Computed values

- NbSiC₂ [Pmc2₁, No. 26]: HSE06 DOS near E_F (about ±0.4 eV) 0.293 states/eV per atom
- TaVIr₂ [P4/mmm, No. 123], 1 + 1 superlattice: PET-OMat-S (machine-learned potential) bulk elastic modulus 261 GPa
- AgCuCdSnSe₂S₂ [C2, No. 5], 1 + 1 superlattice: SG4 reflectance R at λ = 589 nm 21.95 %, n(589 nm) 2.529, extinction coefficient κ (λ = 589 nm) 0.712, n(193 nm) 1.921, extinction coefficient κ (λ = 193 nm) 1.897
- LaRhIn₂ [Cmcm, No. 63]: r2SCAN DOS near E_F (about ±0.4 eV) 0.433 states/eV per atom
- PbCdSTe [R3m, No. 160]: r2SCAN+D3(BJ) (remark: doubtful: it includes the strain energy of another functional's geometry) ΔE_f -0.51 eV per atom
- MgCu2SnS4 [P-42m]: r2SCAN median optical transition energy E_med 4.545 eV
- Al₂SeSBrCl [Pm, No. 6], 1 + 1 superlattice: rev-vdW-DF2 ΔE_f -1.26 eV per atom
- GeSe₂ (germanium(IV) selenide) [I-42d, No. 122]: PET-MAD-S 1.6 (machine-learned potential) second-order elastic constant C44 23.19 GPa, Voigt-Reuss-Hill Poisson ratio ν_VRH 0.225, longitudinal sound speed in the polycrystalline material 2.978 km/s, transverse wave speed c_T in a polycrystalline solid 1.773 km/s, Θ_D (elastic) 192.3 K